Simulation summary

- PtIrWV (Pmmm, orthorhombic): vdW-DF-cx atomic volume 14.4 Å^3/atom
- Mo$_{2}$WS$_{5}$Se (P3m1, trigonal): r2SCAN+D3(BJ) (remark: without LO-TO splitting) highest Γ-point phonon frequency 471 cm^-1
- W$_{2}$TaNbSi$_{2}$ (Fmm2, orthorhombic), lattice fixed to that of HfTaW$_{2}$Si$_{2}$: r2SCAN+SOC mean density of states in a window of roughly ±0.2 eV centred on E$_{F}$ 0.710 states/eV per atom
- V10CrMo (C2/m): PBEsol (remark: doubtful: it relaxed to a cell whose proportions differ from the given one's by over 8%) atomic volume 13.0 Å^3/atom
- VW2C2N (Amm2): PET-OMAD-S (machine-learned potential) G$_{VRH}$ 237.8 GPa, Hill-averaged Young's modulus 579.6 GPa, Voigt-Reuss-Hill Poisson ratio ν$_{VRH}$ 0.218, longitudinal sound speed in the polycrystalline material 7.124 km/s, transverse wave speed c$_{T}$ in a polycrystalline solid 4.276 km/s, θ$_{D}$ from the mean sound velocity 660.0 K
- TiZrSe$_{3}$Te (P3m1, trigonal): AM05+SOC mean density of states in a window of roughly ±0.2 eV centred on E$_{F}$ 0.278 states/eV per atom
- Lu$_{4}$Ba$_{3}$O$_{9}$ (R3, rhombohedral), under biaxial strain of -1.2% in the (10$\bar{1}$0) plane: PBEsol energy difference ΔE with respect to the unstrained lattice 3.179 meV/atom, mean in-plane stress (negative in compression) -2.702 GPa
- ScNaCs$_{2}$H$_{6}$ (Fm$\bar{3}$m, cubic): r2SCAN lowest zone-center optical phonon frequency (negative if imaginary) 70.03 cm^-1, one-third of the trace of the high-frequency dielectric tensor 3.264, polarization-averaged long-wavelength refractive index 1.806, n$_{e}$ − n$_{o}$ 0.000
- Ga$_{3}$Al$_{3}$Ni$_{4}$Mo$_{2}$ (I4/mmm, tetragonal): PBEsol mean density of states in a window of roughly ±0.4 eV centred on E$_{F}$ 0.519 states/eV per atom, G$_{VRH}$ 61.45 GPa, Hill-averaged Young's modulus 165.8 GPa, elastic stiffness constant C$_{11}$ 257.3 GPa, elastic stiffness constant C$_{12}$ 141.7 GPa, elastic stiffness constant C$_{13}$ 158.4 GPa
- Sc3CoNi2 (P4/mmm): LDA+SOC mean density of states in a window of roughly ±0.2 eV centred on E$_{F}$ 0.672 states/eV per atom, largest local magnetic moment (spin contribution) 0.173 μB, maximum absolute local orbital moment 0.012 μB
- ZnTe (P6$_{4}$22, hexagonal): BEEF-vdW lowest zone-center optical phonon frequency (negative if imaginary) -29.83 cm^-1
- YFI$_{2}$ (P6$_{3}$/mmc, hexagonal): rVV10 elastic stiffness constant C$_{13}$ 11.39 GPa, elastic stiffness constant C$_{33}$ 35.48 GPa, elastic stiffness constant C$_{44}$ 7.77 GPa, Voigt-Reuss-Hill Poisson ratio ν$_{VRH}$ 0.296
- AuTiZr$_{2}$ (P4/mmm, tetragonal), under biaxial strain of +1.6% in the (100) plane: r2SCAN (remark: without LO-TO splitting) highest Γ-point phonon frequency 228 cm^-1
- RhNiAl2 (Fm-3m): r2SCAN bulk modulus K 193 GPa
- CsCaLaI6 (P312): DSH calculated E$_{g}$ (direct) 6.152 eV
- BeZn3TeS3 (Cm): PBEsol calculated band-gap energy 1.93 eV
- HgCd4S2Se3 (R3m): PBEsol calculated E$_{g}$ (direct) 0.174 eV
- InLa$_{2}$Si (P4/mmm, tetragonal), lattice fixed to that of La$_{2}$InGa: r2SCAN mean density of states in a window of roughly ±0.2 eV centred on E$_{F}$ 0.797 states/eV per atom, orientationally averaged unscreened plasma frequency 3.756 eV, basal-plane Drude plasma energy ħω_p 3.853 eV, unscreened plasma frequency along c 3.556 eV, bulk resistivity × MFP, directional mean 17.27 10⁻¹⁶ Ω m², product of resistivity and electron mean free path in the ab plane 16.27 10⁻¹⁶ Ω m²
- SrCdCu4O6 (Pmm2): PBEsol (remark: without LO-TO splitting) highest Γ-point phonon frequency 611 cm^-1
- AlSiCN (P3m1, trigonal), -2.4% [11$\bar{2}$0] uniaxial strain, lateral dimensions fixed: AM05 calculated band-gap energy 3.00 eV
- NiAs-type NbS (P6$_{3}$/mmc, hexagonal), under biaxial strain of -1.5% in the (10$\bar{1}$0) plane: HSE06 calculated band-gap energy 0.00 eV
- GeGa$_{2}$O$_{4}$ (Ama2, orthorhombic): r2SCAN lowest zone-center optical phonon frequency (negative if imaginary) 35.84 cm^-1, one-third of the trace of the high-frequency dielectric tensor 3.552, polarization-averaged long-wavelength refractive index 1.885
- Mg3AuZn2 (P4/mmm): r2SCAN+D3(BJ)+SOC mean density of states in a window of roughly ±0.2 eV centred on E$_{F}$ 0.268 states/eV per atom
- Al$_{3}$Cu$_{2}$La (P6/mmm, hexagonal): PBEsol bulk modulus K 99 GPa